DFT results

trigonal Cd5ZnSe6 (No. 157), (10-10) surface plane, 6.4 Å film / hybrid DFT (HSE06) / electron affinity χ: 3.69 eV
Cd2Hg2ZnS5 (Cm) / DFT (PBEsol) / harmonic average of the effective mass of holes over crystal directions: 0.167 m₀ / polycrystalline shear modulus in the Voigt-Reuss-Hill approximation: 19.21 GPa / Young's modulus E in the Hill approximation: 52.37 GPa / isotropic Poisson ratio (VRH): 0.363 / longitudinal sound velocity vl (polycrystalline): 3.870 km/s
tetragonal La2PdO2 (No. 139), (100) surface plane, 7.9 Å film / r²SCAN+D3(BJ)-ATM / ionisation energy: 2.78 eV
tetragonal AlZrTaO6 (No. 102) / MS0 / electron band mass: 1.22 m₀
monoclinic HfSn2S2Se4 (No. 12) / PET-OMat-S+D3(BJ) (machine-learned potential) (remark: without LO-TO splitting) / top zone-centre optical mode: 298 cm⁻¹
hexagonal Ga2TeSe (No. 187), neutral Ga-site vacancy (VGa) (next to 1 Ga and 3 Se), 32-atom cell, from the pure elements / rev-vdW-DF2 / defect formation enthalpy ΔHf: 2.41 eV
hexagonal Zr6SnBi2 (No. 189) / MACE-MPA-0 (machine-learned potential) / c44: 64.12 GPa / isotropic Poisson ratio (VRH): 0.300 / longitudinal sound velocity vl (polycrystalline): 4.389 km/s / polycrystalline transverse sound velocity: 2.348 km/s / elastic-constant Debye temperature TD: 273.0 K
tetragonal Y5Au4Al (No. 123), (101) surface plane, 7.0 Å film / DFT (PBEsol) / electronic density of states near the Fermi level (within about 0.2 eV): 0.751 states/eV per atom